low-density amorphous structure of InGaZnO4 at 5.53 grams per cubic centimetre, O atom (bonded to 2 Ga and 1 Zn; 1.77 Å from the defect) at interstitial H (charge -1; as a hydroxyl; nearest metals Ga at 2.4 Å, In at 2.6 Å, In at 2.8 Å, Ga at 2.8 Å and In at 2.8 Å)
functional: r²SCAN
remark: such values missed their lab check; a learned potential made the glass; the structure isn't a minimum in HSE06; metals trap two of the electrons, and in HSE06 such forms are almost never as stable as charge +1; includes a lasting rearrangement of the glass
quadrupole coupling C_Q of ¹⁷O: 4.68 MHz
field-gradient asymmetry η: 0.53

α-cristobalite SiO2(101) terminated by 4.9 non-geminal single silanol groups per nm², reaction O-MoOCl3* + H2O → O-MoCl3(OH)2* (addition across a double bond; following O-H* + MoOCl4 → O-MoOCl3* + HCl; the grafted Mo is bonded to one O of the surface), 1.63 nm² surface cell
functional: RPBE//r2SCAN+rVV10
remark: not checked against measurements
adsorption energy before reaction (negative if bound): -0.49 eV
reaction energy (from the separated reactants to the product): 0.61 eV
reaction energy (from the separated reactants to the product, at the best site found): 0.55 eV

non-crystalline In–Ga–Zn oxide with [In]:[Ga]:[Zn] = 4:2:3, O atom (bonded to 4 In at 2.11 to 2.42 Å), pristine, quenched model 6
functional: LAK on r2SCAN geometries
remark: such values missed their lab check; a learned potential made the glass
quadrupole coupling C_Q of ¹⁷O: -2.54 MHz

gas-phase reaction TeMe(NEt2) → TeMe + NEt2
functional: r2SCAN-D4//PBE0-D3(BJ)
remark: not checked against measurements; spin-orbit coupling is treated only roughly
bond dissociation enthalpy at 298 K: 142.0 kJ/mol